Simulation summary

compound; case; functional; remark; breaking Si-H bond distance at the TS [Å]; magnitude of the TS imaginary frequency with the slab atoms held fixed [cm^-1]; total net Bader charge of the adsorbed species in the TS geometry [e]; ZPVE correction to the forward barrier height [eV]
H transfer from adsorbed SiH2Cl2 to the surface, leaving adsorbed SiHCl2, on Si-terminated C54-TiSi2(111) already bearing 3.7 N(CH3)2 per square nanometer; 1.36 nm² cell; rev-vdW-DF2; the layer rearranges into a higher form than its reference, and a lower one may exist; 1.88; 172; -0.71; -0.09